Calculated properties

oxygen vacancy with incorporated sulfur near the interface between amorphous HfO2 and the amorphous InGaZn4O7 beneath it, 0.6 Å into the amorphous InGaZn4O7 from interface 1 by DFT (r2SCAN) (remark: one site in one model; a metastable level in HSE06; the glass itself may hold the carrier; the same calculation in HSE06 missed its lab check) → (+1/0) charge transition level above the VBM of amorphous InGaZn4O7 0.22 eV
reaction Rh(acac)(cod)* → Rh(acac)* + cod* on Rh(111) precovered with 2.5 CH3 per nm², 1.57 nm² cell, acac: acetylacetonate, cod: 1,5-cyclooctadiene by harmonic transition-state theory on rev-vdW-DF2 (remark: this method missed its lab check on clean surfaces' barriers; the search may have missed a lower arrangement of the layer; DFT didn't follow the whole path; may be too fast, as any rise to the separated fragments isn't counted) → log10 of the reactive sticking coefficient at 300 °C, neglecting site blocking by the layer 0.0
amorphous indium zinc oxide with an atomic In:Zn ratio of 1:1, O atom (bonded to 1 In and 3 Zn at 2.00 to 2.06 Å), defect-free, quenched sample 3 by HSE06 on r2SCAN geometries (remark: such values missed their lab check; a learned potential made the glass) → nuclear quadrupole coupling constant C_Q of ¹⁷O -2.67 MHz
H interstitial in amorphous In-Ga-Zn-O (In:Ga:Zn = 5:1:3), charge +1, as a hydroxyl whose O is bonded to Zn at 1.96 Å, In at 2.20 Å, In at 2.63 Å, with the next O 1.74 Å from H by DFT (r2SCAN) (remark: a learned potential made the glass; this method's wavenumbers just missed their lab check) → harmonic ν(O-H) 3104 cm⁻¹, O–H bond length 0.997 angstrom, Bader charge of the hydrogen atom 0.62 e
amorphous SiO2 with 4.1 OH/nm², reaction C5H13O2Si* + H2O → C5H14O3Si + H* at a full inhibitor layer of trimethoxy(propyl)silane (bound by Si(nPr)(OMe)3 + H* → SiC5H13O2* + CH4O; 2.8 per nm²), 1.45 nm² cell, gas at 10 Pa by transition-state theory on optB88-vdW//r2SCAN+rVV10 (remark: r2SCAN+rVV10 missed its lab check on layers' densities and losses; one patch of a glass that a learned potential made; the slab has a lower form) → activation energy of the reaction from the adsorbed state, from the local Arrhenius slope at 250 °C 1.29 eV, decadic logarithm of the rate coefficient in s⁻¹ for reaction out of the adsorbed state at 250 °C -1.0, base-10 logarithm of the reverse rate coefficient in s⁻¹ at 250 °C 4.9, log10(k_des/s⁻¹) of the gaseous product at 250 °C 11.4, log10 of the reaction probability at 250 °C -13.7
wurtzite AlN [P63mc], Se on N's site, with the pure elements as reservoirs by r2SCAN with HSE06 band edges (remark: not converged with the cell's size; not checked against measurements) → defect formation enthalpy with the Fermi energy at midgap 3.92 eV, most stable charge state with the Fermi level at midgap 1 e
amorphous InGaZnO4 of low density (4.75 g/cm³), Ga atom (neighbours O at 1.84, 1.85, 1.86 and 1.95 Å; nearest metal Ga at 3.20 Å; 1.86 Å from the defect) at an O vacancy (charge +2; the missing O was bonded to 1 In and 2 Ga; nearest metals Ga at 1.9 Å, Ga at 2.0 Å, In at 2.4 Å, Ga at 3.3 Å and Ga at 3.5 Å) by DFT (r2SCAN) (remark: not checked against measurements; a learned potential made the glass; without the cell's charged background, about 0.2 eV higher per unit of positive charge; with the core hole its sign may differ) → initial-state gallium 1s core-electron binding energy minus its mean value in the film without defects 0.53 eV, initial-state Ga 1s core-level binding energy shift relative to the same atom in the defect-free structure 0.89 eV
Si–N bond cleavage by F⁻ in the silicon nitride cluster model Si(NH2)(OH)2-NH2 in aqueous solution, 3 further explicit waters, etchant at 1 mol/L, associative path by ωB97M-V/SMD//B3LYP-D4 (remark: this method missed its lab check) → electronic energy of INT3 (adduct) relative to the separated reactants -49.6 kJ/mol, electronic energy of the fourth saddle point (Si–N dissociation step) relative to the separated-reactant asymptote -43.2 kJ/mol, electronic energy of the product complex relative to the isolated reactants -83.2 kJ/mol
initially clean W(110) with 4.7 Cl atoms added per nm², recoil ejection of Cl from the surface, kick along the outward normal to the Cl atom, which has 3 Cl-W bonds to the surface and is outermost, 0.85 nm² cell at 0 K by r2SCAN molecular dynamics (remark: this method missed its lab check on differences between elements' cohesive energies; from the kinematics of one elastic head-on hit from behind, so not a sputtering threshold) → lowest helium-ion bombardment energy capable of producing the threshold recoil 11.9 eV, lowest neon-ion bombardment energy capable of producing the threshold recoil 4.68 eV, lowest argon-ion bombardment energy capable of producing the threshold recoil 4.34 eV, lowest krypton-ion bombardment energy capable of producing the threshold recoil 5.18 eV, lowest xenon-ion bombardment energy capable of producing the threshold recoil 6.46 eV, electron energy Ee required to produce the threshold recoil in a head-on elastic collision 65.7 keV
zinc-blende CdS, Li_Cd center by DD-RSH-CAM → shortest Li–S separation, defect charge +1 2.34 angstrom, displacement of Li from the lattice site in charge state +1 0.53 angstrom, shortest Li–S separation, defect charge -1 2.44 angstrom, displacement of Li from the lattice site in charge state -1 0.05 angstrom
loss of a C atom from CCN* to give CN* + C* on an Al-terminated θ-CuAl2(001) slab by rev-vdW-DF2 (remark: this method missed its lab check; the surface itself rearranges) → barrier height from the adsorbed reactant to the transition state 1.97 eV
polar orthorhombic (Pca21) Hf0.5Zr0.5O2 with N on 3.12% of the anion sites and compensating vacancies on 1.56% of the O sites, stress-free, one quasi-random Hf16Zr16O61N2 cell, uniform polarization reversal through the tetragonal structure by r2SCAN+rVV10 → cell volume per cation at the saddle point 33.49 Å^3, computed energy gap (at the transition state) 3.85 eV
Al2O3 on SiO2 (both amorphous), mean line of the regular O atoms inside the amorphous Al2O3 in a stack by r2SCAN ΔSCF on HSE06 geometries (remark: one small model of the interface) → O 1s binding energy relative to the valence band maximum of amorphous Al2O3, calibrated to one measured peak 529.46 eV
interstitial H at the interfaces of SiO2 with both polar surfaces of 4H-SiC, 0.6 Å into the amorphous SiO2 from interface 1, the Si face, (0001), of 4H-SiC against SiO2, bonded to 1 Si at charge +1, bonded to 1 Si at charge -1 by hybrid DFT (HSE06) (remark: one site in one model; shallow levels aren't counted) → most stable defect charge state at the valence-band edge of 4H-SiC 1 e, q(EF = EC), 4H-SiC -1 e
isolated neutral He–S atom pair, lowest electronic state found, relative to the separate atoms by scalar-relativistic LDA (remark: not checked against measurements) → interaction energy ΔE_int at 0.25 Å 534.9 eV, interaction energy ΔE_int at 0.3 Å 381.0 eV, interaction energy ΔE_int at 0.35 Å 279.2 eV, interaction energy ΔE_int at 0.4 Å 206.4 eV, interaction energy ΔE_int at 0.45 Å 153.0 eV, interaction energy ΔE_int at 0.5 Å 113.5 eV
InGaZnO4 (R3m) with Sr on 25% of the Zn sites (3.1×10²¹ cm⁻³), crystal with Ga and Zn in separate layers, periodic array of neutral dopants, at the undoped r2SCAN lattice, no spin-orbit coupling by TASK on r2SCAN geometries (remark: the same calculation in HSE06 missed its lab check) → computed dopant-induced band-gap change ΔEg between host-derived band edges 0.469 eV
non-crystalline In–Ga–Zn oxide with [In]:[Ga]:[Zn] = 5:1:6, O atom (bonded to 4 In; 3.28 Å from the defect) at an O vacancy (charge 0; the missing O was bonded to 4 In; nearest metals In at 1.5 Å, In at 2.1 Å, In at 2.2 Å, In at 2.6 Å and Zn at 3.7 Å) by HSE06 on r2SCAN geometries (remark: such values missed their lab check; a learned potential made the glass) → nuclear quadrupole coupling constant C_Q of ¹⁷O 1.72 MHz
CCN* dissociation into CN* and C* on the Al/Rh-terminated RhAl(110) surface by harmonic transition-state theory on RPBE//rev-vdW-DF2 (remark: the surface itself rearranges; a lower path, on which other bonds change too, may exist) → log10 k_fwd (s⁻¹) at 200 °C -6.6, log10 k_fwd (s⁻¹) at 300 °C -3.2, log10 k_fwd (s⁻¹) at 400 °C -0.8, lg(k_rev/s⁻¹) at 300 °C, site-normalised, unit coverages 3.2
gaseous SiH2(NSi2H6), name: (disilylamido)dihydridosilicon by ωB97M-V without VV10//ωB97X-D3(BJ) → molecular dipole moment 0.27 D
surface step cyclo[CH(SiH3)CHCHCHCH]* → (Cp)* + SiH3* on the Ru/Si-terminated CsCl-type RuSi(110) surface by optB88-vdW//rev-vdW-DF2 (remark: not checked against measurements) → ΔE of reaction with adsorbates at infinite separation 0.15 eV
the gas-phase reaction Fe(CO)3 → Fe(CO)2 + CO by a collision-limit estimate on r2SCAN-D4//PBE0-D3(BJ) (remark: not checked against measurements) → upper-bound log10 k(p→∞) at 200 °C, with k in s⁻¹ -2.9, upper-bound log10 k(p→∞) at 300 °C, with k in s⁻¹ 0.7, upper-bound log10 k(p→∞) at 400 °C, with k in s⁻¹ 3.1
amorphous indium zinc oxide with an atomic In:Zn ratio of 1:3, O atom (of a hydroxyl; neighbours Zn at 1.97 Å (which has 4 O), Zn at 2.07 Å (4 O), Zn at 2.15 Å (4 O); H at 1.006 Å; 1.01 Å from the defect) at interstitial H (charge +1; as a hydroxyl; nearest metals Zn at 2.4 Å, Zn at 2.5 Å, Zn at 2.6 Å, In at 2.7 Å and Zn at 2.8 Å) by DFT (r2SCAN) (remark: such values missed their lab check; a learned potential made the glass; includes a lasting rearrangement of the glass) → nuclear quadrupole coupling constant C_Q of ¹⁷O -4.21 MHz, electric field gradient asymmetry parameter 0.38
amorphous Si3N4, surface groups: 4.3 NH2/nm² + 4.3 NH/nm², HfCl4 adsorbed on a full inhibitor layer of 1,2,4-triazole (bound by triazole + NH2* → C2H2N3* + NH3; 3.4 per nm²), 1.16 nm² cell by transition-state theory on optB88-vdW//r2SCAN+rVV10 (remark: not checked against measurements; one patch of a glass that a learned potential made; the slab has a lower form; with estimated vibrations) → Arrhenius activation energy for molecular desorption (250 °C) 1.53 eV, log10 of the rate coefficient for molecular desorption in s⁻¹ at 150 °C -0.1, log10 of the rate coefficient for molecular desorption in s⁻¹ at 250 °C 3.4, log10 of the rate coefficient for molecular desorption in s⁻¹ at 350 °C 5.7
single Mo adatom on clean Si(100)-p(2×2) with buckled dimers by transition-state theory on rev-vdW-DF2 with r2SCAN+rVV10's prefactor (remark: the same calculation in r2SCAN+rVV10 missed its lab check on barriers; it lies within the top layers, so is no ordinary adatom; probably depends on the cell's size; assumes that the spin changes freely along the path) → jump rate per path along the easiest diffusion direction at 25 °C 2.8e-20 s⁻¹, jump rate per path along the easiest diffusion direction at 100 °C 1.1e-13 s⁻¹, jump rate per path along the easiest diffusion direction at 250 °C 3.7e-06 s⁻¹, jump rate per path along the easiest diffusion direction at 400 °C 0.055 s⁻¹